Calculated properties

Formula	Space group	Case	Functional	Work function [eV]
triclinic MoSSb₂	P1̄, triclinic	(001) surface	r2SCAN meta-GGA	4.7
tetragonal Fe₄HfSi₂Zr	P4/mmm, tetragonal	(112) surface, no spin	r2SCAN meta-GGA	4.1
rhombohedral B₁₂V₅	R3̄m, rhombohedral	(011̄5) surface	r2SCAN meta-GGA	5.1
orthorhombic PdScSi	Pnma, orthorhombic	(101) surface	r2SCAN meta-GGA	3.5
monoclinic Mg₂N₅Zr₃	C2/m, monoclinic	(010) surface	r2SCAN meta-GGA	2.3
orthorhombic CaCu₂NiSr₂	Cmcm, orthorhombic	(010) surface, no spin	r2SCAN meta-GGA	2.2
Zr3Ru2OsB3	Pmma	(201) surface	r2SCAN meta-GGA	4.2
monoclinic AsCu₃S₂Se₂	C2, monoclinic	(101) surface	r2SCAN meta-GGA	5.4
trigonal HfN₂Sc	P3̄m1, trigonal	(0001) surface	r2SCAN meta-GGA	3.8
Nb3Re2Sn2	I4/mmm	(001) surface	r2SCAN meta-GGA	4.4
LaSc2S4	Cmcm	(130) surface	r2SCAN meta-GGA	2.9
tetragonal Mn₂Os₃Si	I4/mmm, tetragonal	(100) surface	r2SCAN meta-GGA	4.8
hexagonal Fe₃Si₂Y	P6/mmm, hexagonal	(112̄2) surface	r2SCAN meta-GGA	3.9
Tb5ZrN6	C2/m	(30-1) surface	r2SCAN meta-GGA	2.0
Ni12GaTe20Br3	P-3m1	(0001) surface, no spin	r2SCAN+rVV10	5.9
cubic CuRuY₂	Fm3̄m, cubic	(111) surface	r2SCAN meta-GGA	3.1
orthorhombic AlGdNi₄	Cmmm, orthorhombic	(221) surface	r2SCAN meta-GGA	3.8
monoclinic HfN₃Ti₂	C2/c, monoclinic	(101) surface	r2SCAN meta-GGA	2.5
orthorhombic N₆Ti₄Zr	Cmcm, orthorhombic	(001) surface	r2SCAN meta-GGA	4.0
tetragonal CdCu₂Mg₃Rh₂Sb₄	P4̄m2, tetragonal	(114) surface	r2SCAN+rVV10	4.3
monoclinic GeS₃Sc₆	P2₁/m, monoclinic	(301̄) surface	r2SCAN+rVV10	3.3
hexagonal CsS₆TaTi₂	P6̄2m, hexagonal	(0001) surface	r2SCAN meta-GGA	1.7
famatinite Cu₃S₄Sb	I4̄2m, tetragonal	(102) surface	r2SCAN+rVV10	5.4
Y3Ni13Ru2	Cmmm	(110) surface	r2SCAN meta-GGA	4.0